Calculated properties

[r²SCAN] CsKNO8I in I-4m2 (remark: doubtful: it includes the strain energy of another functional's geometry): energy of mixing from Cs2NO8I and K2NO8I in the I-4m2 structure = -3.197 meV/atom